Simulation summary

| formula | space group | case | functional | remark | specific surface energy [J m⁻²] | observed |
|---|---|---|---|---|---|---|
| (11-20) C1 In2 Te1 surface | #160 | 4.0 Å thick film | PBE | - | 0.4 | - |
| (010) B2 Nb1 Ti1 surface | #38 | 6.5 Å thick film | MACE-MPA-0 (machine-learned potential) | - | 3.1 | - |
| (100) ordered W0.5Mo1.5N surface | #44 | 4.2 Å thick film | PET-MAD-S 1.6 (machine-learned potential) | - | 2.2 | - |
| (0001) 4H-silver surface | - | 11.7 Å thick film | EAM (force field) | - | 0.6 | Ag (Fm-3m): mean surface energy = 1.14 J/m² (crystal-vapor) |
| Sn3Ge2 | P4/mbm | (100) surface, 8.0 Å film | WC | doubtful: it includes the strain energy of another functional's geometry | 0.5 | - |
| orthorhombic SrSnO3 | Pnma | (100) surface, 11.6 Å film | MACE-MPA-0+D3(BJ) (machine-learned potential) | - | 1.5 | - |
| (010) Mo1 Nb1 W2 surface | #35 | 4.5 Å thick film | CHGNet 0.3.0 (machine-learned potential) | - | 2.1 | - |
| (11-20) Al2 Ga1 P3 surface | #156 | 3.9 Å thick film | PBE | - | 0.7 | - |
| (100) Ru5 Si3 surface | #55 | 7.8 Å thick film | BLYP | doubtful: it includes the strain energy of another functional's geometry | 1.7 | - |
| (100) D023 zirconium trialuminide surface | - | 8.0 Å thick film | r²SCAN | doubtful: it includes the strain energy of another functional's geometry | 1.8 | - |
| ZnO (zinc oxide) | - | (10-10) slab, 11.2 Å thick film | PBE+U | doubtful: it includes the strain energy of another functional's geometry | 0.9 | - |
| MgSiO3 | R3c | (11-20) surface, 9.7 Å film | PBE+D3(BJ) | doubtful: it includes the strain energy of another functional's geometry | 1.7 | - |
| (010) C5 N1 Ti6 surface | #12 | 9.0 Å thick film | r²SCAN | doubtful: it includes the strain energy of another functional's geometry | 4.1 | - |
| (0001) alpha-quartz germanium dioxide surface | - | 9.5 Å thick film | PBE | doubtful: it includes the strain energy of another functional's geometry | 0.7 | - |
| TaNbGa6 | C2/m | (010) surface, 9.6 Å film | PET-MAD-S 1.6 (machine-learned potential) | - | 1.6 | - |
| TlPbI3 (thallium lead iodide) | #63 | (110) slab, 8.7 Å thick film | r²SCAN | - | 0.2 | - |
| (010) Al1 As1 Ti1 surface | #43 | 4.4 Å thick film | PET-OMat-S (machine-learned potential) | - | 1.3 | - |
| Y2Ni2Al | Immm | (100) surface, 4.1 Å film | PBEsol | - | 1.5 | - |
| (110) Cu1 Ir1 Ni1 Ru1 surface | #25 | 8.7 Å thick film | PET-OMat-S (machine-learned potential) | - | 2.0 | - |
| (100) As1 Nb1 P1 Ta1 surface | #44 | 6.7 Å thick film | PET-OMat-S (machine-learned potential) | - | 2.3 | - |
| Au (gold) | #229 | (110) slab, 4.7 Å thick film | PW91 | - | 1.1 | Au (Fm-3m): mean surface energy = 1.4 J/m² (solid-vapor) |
| (010) Ni3 Pd1 Si4 surface | #11 | 5.1 Å thick film | PBE | - | 1.6 | - |
| Zn3S2Se | Imm2 | (010) surface, 17.3 Å film | CHGNet 0.3.0 (machine-learned potential) | - | 0.4 | - |
| CsCl-type MgRh | Pm-3m | (110) surface, 8.8 Å film | PBE | - | 1.5 | - |